First-principles data

PBEsol on HSE06 geometries predicts that interstitial oxygen next to interstitial oxygen in cubic indium oxide (charge +1, spin 1/2, about C1 symmetry, nucleus: In with 6 O at 2.11 to 2.24 Å, 4.63 Å from the atom with the most spin) (remark: the isotropic part lacks core polarization) has a ¹¹⁵In isotropic hyperfine constant of -7.28 MHz and a ¹¹⁵In dipolar hyperfine coupling T (A∥ = A_iso + 2T) of 0.45 MHz.
r²SCAN on HSE06 geometries gives a vacant gallium site next to an aluminum atom occupying a gallium lattice site in InGaZnO4 (IGZO) (No. 10) (Ga and Zn ordered in rows, charge -2, spin 1/2, about Cs symmetry, nucleus: In with 6 O at 2.15 to 2.23 Å, 4.4 Å from the atom with the most spin, mean of 2 alike) (remark: the isotropic part lacks core polarization) a ¹¹⁵In isotropic hyperfine constant of -14.0 MHz and a ¹¹⁵In dipolar hyperfine coupling T (A∥ = A_iso + 2T) of 0.54 MHz.